Calculated properties

Within r2SCAN+rVV10, I4/mcm V5Si3(110) on Pm-3m NdCd(110) is found to have a work of separation (WoS) of 2.70 J/m^2, a shortest interfacial contact distance of 2.67 angstrom and a Φ(V5Si3) − Φ(NdCd) of 0.625 eV.